First-principles data

Formula, Case, Functional, Remark, Result
CH2N* → CH2* + N* on Ru(10-15), -, harmonic transition-state theory on r²SCAN+rVV10//rev-vdW-DF2, the same calculation in rev-vdW-DF2 missed its lab check on barriers, log10 of the forward rate coefficient in s⁻¹ at 200 °C 4.1; log10 of the forward rate coefficient in s⁻¹ at 300 °C 5.7; log10 of the forward rate coefficient in s⁻¹ at 400 °C 6.9; log10 of the backward rate constant in site⁻¹ s⁻¹ at 300 °C and unit coverages 1.3
polar orthorhombic (Pca21) ZrO2 with Gd on 6.25% of the cation sites and compensating vacancies on 1.56% of the O sites, "stress-free, one quasi-random Zr30Gd2O63 cell, single domain, axis 1 the long one and 3 along the polarization as counted from fluorite", LDA, not checked against measurements, "piezoelectric coefficient d33 -3.1 pm/V; piezoelectric coefficient d31 4.4 pm/V; piezoelectric coefficient d32 -4.8 pm/V; piezoelectric coefficient d15 1.2 pm/V; piezoelectric coefficient d24 13.2 pm/V; d33,f (clamped film, along c) -3.32 pm/V"
amorphous oxide with a metal composition of In:Ga:Zn = 1:3:2, "Ga atom (with a share of the trapped electrons; neighbours O at 1.87, 1.90 and 1.91 Å; nearest metal Zn at 2.51 Å; 3.59 Å from the defect) at an O vacancy holding one H (charge -1; as H on metal; the missing O was bonded to 2 In, 1 Ga and 1 Zn; nearest metals In at 2.0 Å, In at 2.2 Å, Ga at 2.2 Å, Zn at 2.3 Å and Ga at 3.5 Å)", LAK on r²SCAN geometries, "such values missed their lab check; a learned potential made the glass; metals trap two of the electrons, and in HSE06 such forms are almost never as stable as charge +1", nuclear quadrupole coupling constant C_Q of ⁷¹Ga 13.9 MHz; quadrupolar asymmetry parameter η_Q 0.73
"Si(111), with one H on each top Si atom", "etch step (*Si)SiF3 → *SiF + SiF2(g) (SiF2 leaving; once the site has reacted with 2 HF), 1.15 nm² cell", HSE06-D3(BJ)//r²SCAN+rVV10 with a ωB97M-V cluster correction, r2SCAN+rVV10 missed its lab check on barriers, E_act 2.35 eV; transition-state energy relative to the adsorbed products 0.95 eV
pair of neutral He and Se atoms in vacuum, most stable electronic state found within the spin-unrestricted approach, scalar-relativistic LDA, unlike r2SCAN's, net number of unpaired electrons at 1.8 Å 0.00
N-for-O substitution in amorphous Ga-Zn oxide with 1 Ga to every 2 Zn, "where the host O had one 1.87 Å bond to Ga and three bonds to Zn of 1.99, 2.20 and 2.21 Å", HISS, "a learned potential made the glass; not checked against measurements, and a related check on crystals missed; a single hole may be bound too weakly; one site in one model", (+/0) donor level below the conduction band 2.20 eV; (0/-) acceptor level below the conduction band 1.33 eV; (+/0) donor level above the valence band 1.25 eV; (0/-) acceptor level above the valence band 2.12 eV
unsupported 16-cation-layer (110) slab cleaved from ferroelectric o-HfO2 (Pca21), "polar axis: c, adsorbates: none", r²SCAN+rVV10, not checked against measurements; the k-mesh can miss a band edge, ionization energy averaged over both surfaces 5.84 eV; electron affinity E_vac − E_C (avg. of both sides) 1.60 eV; theoretical band gap (counting any surface states) 4.25 eV
NH3(a) + F(a) → NH2(a) + HF(a) on C54 TiSi2(111) (Si-terminated), -, r²SCAN+rVV10//rev-vdW-DF2, not checked against measurements, Δ_rE for separately adsorbed species 0.88 eV
tetragonal (P42/nmc) HfO2 with P on 12.5% of the cation sites and compensating vacancies on 3.12% of the cation sites, "stress-free, one quasi-random Hf27P4O64 cell", HSE06 on r²SCAN+rVV10 geometries, "the same calculation in r2SCAN+rVV10 missed its lab check; the tetragonal cell is distorted, and is tetragonal only on average", E − E_mono 22.3 meV per formula unit
O(2×1)/Mo(110) with threefold-hollow adsorption at θ_O = 0.5, "surface Mo atom (bonded to O, H and 10 Mo, and to N of the adsorbate; 1.1 Å below the adsorbate-free surface's top heavy atom) beside the adsorbed product of the step N2H4 → NHNH2* + H* (N2H4 dissociates at a bond to H), adsorption density 0.89 nm⁻²", r²SCAN+rVV10, the product may have lower forms, bond length d(Mo-O) 2.09 Å; bond length d(Mo-H) 2.15 Å; minimum Mo–Mo bond length 2.63 Å; Mo-Mo bond length (max) 3.21 Å; surface–adsorbate Mo–N bond length 2.12 Å
pair of neutral Ag and Te atoms in vacuum, "ΔE = E_pair − ΣE_atom, lowest electronic state identified", scalar-relativistic MP2, not checked against measurements, interatomic potential at 0.9 Å 434.5 eV; interatomic potential at 1 Å 278.3 eV; interatomic potential at 1.1 Å 177.1 eV; interatomic potential at 1.2 Å 112.4 eV; interatomic potential at 1.3 Å 71.48 eV; interatomic potential at 1.4 Å 45.10 eV
amorphous InGaZnO4 (a-InGaZnO4), "In atom (bonded to 6 O; 3.03 Å from the defect) at interstitial H (charge +1; as a hydroxyl; nearest metals In at 2.4 Å, In at 2.6 Å, Ga at 2.9 Å, In at 3.0 Å and Ga at 3.1 Å)", HSE06 on r²SCAN geometries, "such values missed their lab check, which had only other elements; a learned potential made the glass", C_Q(¹¹⁵In) 96 MHz
a-Al2O3 with OH coverage of 7.2 nm⁻², "I atom (in I3Si; bonded to Si; one of 3 alike) of reacted SiI4 (split into I3Si (on O) and I (with no bond to the surface)), adsorption density 0.90 nm⁻²", PBEsol ΔSCF on r²SCAN+rVV10 geometries, "its lab check passed, but had no case like this; one small patch, and a learned potential made the glass; the surface is metastable, as it has a lower form; other products may be lower", "E_B(I 3d5/2) (adsorbate-free surface E_vac = 0, calibrated to one experimental line) 625.30 eV"
Si0.5Ge0.5(100)-2×1 surface with one hydrogen atom bonded to each end of every dimer, "reaction Ge-H* + BCl3 → Ge-Cl* + BHCl2, 1.22 nm² surface unit cell, gas-phase pressure of 10 Pa", transition-state theory on ωB97M-V//r²SCAN+rVV10, r2SCAN+rVV10 missed its lab check on sticking probabilities; one random arrangement of the alloy, "activation energy for reaction out of the adsorbed state from the Arrhenius equation at 250 °C 0.62 eV; log10 of the first-order rate constant for reaction of the adsorbed species, in s⁻¹, at 250 °C 5.7; common logarithm of the rate coefficient for the reverse process (per second) at 250 °C 6.1; log10 of the reactive sticking probability at 250 °C -7.3"
germanium (space group Fd-3m) substitutionally doped with indium to 8.1×10²⁰ atoms/cm³ (1.85 atomic percent), "periodic dopants in the neutral charge state, undoped r2SCAN lattice vectors, spin-orbit effects omitted, bottom of the conduction band taken at L", r2SCAN, not checked against measurements, "ratio of doped to pristine band group velocity at the Fermi level, with supercell folding corrected for 0.99; unfolded-band spectral weight at k_F 85 %; In-projected weight of the band at E_F 6.3 %; fraction of the band on the replaced host atom prior to doping, at the Fermi surface 1.9 %"
face-centered cubic cobalt metal, W_{Co} center, RPBE, this method missed its lab check, "diagonal component of the isotropic elastic dipole tensor, P_11 = P_22 = P_33 (positive for lattice expansion) 4.7 eV"